First-principles data

the interface of Ga₀.₅Al₀.₅N with aluminum nitride, strained to AlN (0001) was studied in HSE06 + SOC, where its CBM of the second layer relative to the first layer equals 0.818 eV, its calculated band gap Eg of the first layer equals 4.37 eV and its calculated band gap Eg of the second layer equals 5.64 eV. Within HSE06 + SOC, the interface of Al₀.₆₈₇₅Ga₀.₃₁₂₅As₀.₆₈₇₅P₀.₃₁₂₅ with In₀.₀₆₂₅Al₀.₃₁₂₅Ga₀.₆₂₅P, strained to In₀.₃₁₂₅Al₀.₆₈₇₅P (001) is found to have a CBM of the second layer relative to the first layer of -0.0807 eV, a VBM of the first layer relative to the second layer of 0.0451 eV, a calculated band gap Eg of the first layer of 1.99 eV and a calculated band gap Eg of the second layer of 1.96 eV.